Calculated properties

We ran DFT (r2SCAN) on cerium-doped R3m InGaZnO4 with a dopant concentration of 3.1×10²¹ cm⁻³ (25% of the indium sites) (non-SOC calculation, crystal with distinct Ga and Zn layers, ordered array of charge-neutral dopants, undoped lattice constants from r2SCAN) (remark: not checked against measurements; dopant states pin the Fermi level, so the carrier count is an estimate) and found that its projection of the CBM state onto Ce is 0.8 % and its spin splitting at the bottom of the conduction band (E_minority − E_majority) is 0.005 eV.